According to DFT-PBEsol, CsYSc4Zr2N8 [R-3m] has a computed direct band gap of 1.09 eV. According to HSEsol, cubic Cs2AgInCl6 has a computed direct band gap of 2.33 eV, a computed E_g (with SOC) of 2.31 eV, a crystal density of 4.14 g/cm^3 and a ΔE vs. competing phases of -12 meV per atom. At the DFT-HSE06 level, Cu2RhSiTe4 [I-42m, no. 121] shows a computed direct band gap of 0.44 eV, a crystal density of 6.03 g/cm^3 and a ΔE vs. competing phases of 217 meV per atom. According to DFT-r2SCAN, Lu2Zn4HfO4S5 [C222] has a computed direct band gap of 3.01 eV. At the DFT-HSE06 level, LiYGaPN4 [I-4, no. 82] shows a computed direct band gap of 4.61 eV and a computed E_g (with SOC) of 4.39 eV. At the DFT-HSE06 level, LiMg3InTe5 [P1, no. 1] shows a computed direct band gap of 2.71 eV and a computed E_g (with SOC) of 2.42 eV. According to DFT-r2SCAN, filled skutterudite ThFe4P12 has a computed direct band gap of 0.78 eV. At the r²SCAN+U+rVV10 level, MnHfO3 [R-3, no. 148] shows a computed direct band gap of 3.94 eV and a computed E_g (with SOC) of 3.78 eV. According to DFT-HSE06, MgSbF5 [P4/n, no. 85] has a computed direct band gap of 6.73 eV. According to DFT-HSE06, K2S [P-6, no. 174] has a computed direct band gap of 3.09 eV. At the DFT-HSE06 level, ordered Mg0.25Cd0.25Zn0.5S [I-4, no. 82] shows a computed direct band gap of 3.22 eV and a computed E_g (with SOC) of 3.20 eV. According to DFT-HSE06, CuAl5S8 [F-43m, no. 216] has a computed direct band gap of 2.50 eV. According to DFT-HSE06, CsAc3Sb2S2 [R-3m, no. 166] has a computed direct band gap of 1.29 eV and a computed E_g (with SOC) of 0.60 eV. At the DFT-HSE06 level, MgGa2O4 [P2/c, no. 13] shows a computed direct band gap of 4.71 eV, a computed E_g (with SOC) of 4.66 eV, a crystal density of 5.35 g/cm^3 and a ΔE vs. competing phases of -39 meV per atom. Measurements on MgGa2O4 (spinel, Fd-3m) find a density of 5.298 g/cm³ (X-ray density). At the DFT-HSE06 level, AlSi4C4N [P3m1] shows a computed direct band gap of 3.83 eV. According to r²SCANh, Rb2BeH4 [Pnma] has a computed direct band gap of 5.86 eV, a computed E_g (with SOC) of 5.82 eV and a crystal density of 2.64 g/cm^3. At the DFT-HSE06 level, Hf2B2O7 [Pnma, no. 62] shows a computed direct band gap of 6.58 eV, a crystal density of 7.64 g/cm^3 and a ΔE vs. competing phases of 7 meV per atom. According to DFT-HSE06, delta′-SrSiO3 has a computed direct band gap of 6.53 eV. At the DFT-HSE06 level, BaZnSbF [P4/nmm, no. 129] shows a computed direct band gap of 0.11 eV and a computed E_g (with SOC) of 0.00 eV. According to HSEsol, Ac4Be3O9 [Amm2, no. 38] has a computed direct band gap of 4.81 eV, a computed E_g (with SOC) of 4.60 eV, a crystal density of 7.33 g/cm^3 and a ΔE vs. competing phases of 92 meV per atom. According to DFT-HSE06, SrPtO3 [Pnma, no. 62] has a computed direct band gap of 3.06 eV. At the DFT-HSE06 level, AgInTeS [I212121, no. 24] shows a computed direct band gap of 1.20 eV and a computed E_g (with SOC) of 1.06 eV. At the DFT-HSE06 level, ordered Sn0.75Ge0.25O2 [P2, no. 3] shows a computed direct band gap of 3.17 eV and a computed E_g (with SOC) of 3.15 eV. According to HSE06+D3, TlBi4In7S18 [Pm, no. 6] has a computed direct band gap of 2.28 eV and a ΔE vs. competing phases of 26 meV per atom.